First-principles data

Task: estimate the r2SCAN + SOC result for Ga(NH₃)₂Cl₃ [C2/m].
Answer: valence-band spin splitting Δv 0.00 meV, spin-splitting coefficient αVB 0.00 eV Å, conduction-band spin splitting 0.00 meV and spin-splitting strength α in the conduction band 0.00 eV Å

Q: What does r2SCAN + SOC give for KBeCl₃ [C2/m]?
A: The valence-band spin splitting Δv is 0.00 meV, the spin-splitting coefficient αVB is 0.00 eV Å, the conduction-band spin splitting is 0.00 meV and the spin-splitting strength α in the conduction band is 0.00 eV Å.

Task: estimate the r2SCAN + SOC result for RbAgMgSe2 [Cmme].
Answer: valence-band spin splitting Δv 0.00 meV, spin-splitting coefficient αVB 0.00 eV Å, conduction-band spin splitting 0.00 meV and spin-splitting strength α in the conduction band 0.00 eV Å

Q: What does r2SCAN + SOC give for C4H3KN2O2S [P2/c]?
A: The valence-band spin splitting Δv is 0.00 meV, the spin-splitting coefficient αVB is 0.00 eV Å, the conduction-band spin splitting is 0.00 meV and the spin-splitting strength α in the conduction band is 0.00 eV Å.

Q: What does r2SCAN + SOC give for C21H40N8O11 [P1]?
A: The valence-band spin splitting Δv is 0.00 meV and the conduction-band spin splitting is 0.00 meV.

Q: What does r2SCAN + SOC give for Na₂Ba₂UO₂S₄ [P1̄]?
A: The valence-band spin splitting Δv is 0.00 meV, the spin-splitting coefficient αVB is 0.00 eV Å, the conduction-band spin splitting is 0.00 meV and the spin-splitting strength α in the conduction band is 0.00 eV Å.

Q: What does r2SCAN + SOC give for AuSbSe₃ [C2/m]?
A: The valence-band spin splitting Δv is 0.00 meV, the spin-splitting coefficient αVB is 0.00 eV Å, the conduction-band spin splitting is 0.00 meV and the spin-splitting strength α in the conduction band is 0.00 eV Å.

Task: estimate the r2SCAN + SOC result for LaPdBr [P3̄m1].
Answer: valence-band spin splitting Δv 0.00 meV, spin-splitting coefficient αVB 0.00 eV Å, conduction-band spin splitting 0.00 meV and spin-splitting strength α in the conduction band 0.00 eV Å

Q: What does r2SCAN + SOC give for Ba₈Bi₄O₁₇ [P1]?
A: The valence-band spin splitting Δv is 4 meV, the spin-splitting coefficient αVB is 0.14 eV Å and the conduction-band spin splitting is 5 meV.

Task: estimate the r2SCAN + SOC result for Y₂ZnPdO₆ [P2₁/c].
Answer: valence-band spin splitting Δv 0.00 meV, spin-splitting coefficient αVB 0.00 eV Å, conduction-band spin splitting 0.00 meV and spin-splitting strength α in the conduction band 0.00 eV Å

Task: estimate the r2SCAN + SOC result for C₁₅H₁₁ClN₄ [P1̄].
Answer: valence-band spin splitting Δv 0.00 meV, spin-splitting coefficient αVB 0.00 eV Å, conduction-band spin splitting 0.00 meV and spin-splitting strength α in the conduction band 0.00 eV Å

Task: estimate the r2SCAN + SOC result for GaS [R3̄m].
Answer: valence-band spin splitting Δv 0.00 meV, spin-splitting coefficient αVB 0.00 eV Å, conduction-band spin splitting 0.00 meV and spin-splitting strength α in the conduction band 0.00 eV Å

Task: estimate the r2SCAN + SOC result for K₂CdPH [P2₁/m].
Answer: valence-band spin splitting Δv 0.00 meV, spin-splitting coefficient αVB 0.00 eV Å, conduction-band spin splitting 0.00 meV and spin-splitting strength α in the conduction band 0.00 eV Å

Task: estimate the r2SCAN + SOC result for AgAuO₂ [C2/m].
Answer: valence-band spin splitting Δv 0.00 meV, spin-splitting coefficient αVB 0.00 eV Å, conduction-band spin splitting 0.00 meV and spin-splitting strength α in the conduction band 0.00 eV Å

Task: estimate the r2SCAN + SOC result for KSrHgBi [F4̄3m].
Answer: valence-band spin splitting Δv 5 meV, spin-splitting coefficient αVB 0.38 eV Å, conduction-band spin splitting 17 meV and spin-splitting strength α in the conduction band 0.76 eV Å

Task: estimate the r2SCAN + SOC result for BaSrYSbO6 [P222].
Answer: valence-band spin splitting Δv 0.00 meV and conduction-band spin splitting 0.00 meV